First-principles data

Task: estimate the r2SCAN result for nitrogen incorporated on the sulfur sublattice (N(S)) in NbSnS2 (P6_3/mmc, No. 194) (1 in every 16 substituted).
Answer: substitutional energy 1.41 eV

Task: estimate the PBE result for antimony incorporated on the silicon sublattice (Sb(Si)) (site 1 of 2) in NaSi (C2/c, No. 15) (1 in every 16 substituted) (remark: doubtful: it includes the strain energy of another functional's geometry).
Answer: substitutional energy 0.28 eV